Calculated properties

Formula  Theory  Shortest bond from adsorbate Ru to surface Ru [Å]  Smallest bond length between C of the adsorbate and Ru of the surface [Å]  Ru-O bond length of the adsorbed species [Å]  max. C-O bond length (adsorbate) [Å]  max. Ru-C bond length (adsorbate) [Å]
Ru(CO)3 adsorbed on Ru(0001)  rev-vdW-DF2  2.50  2.00  2.14  1.26  2.03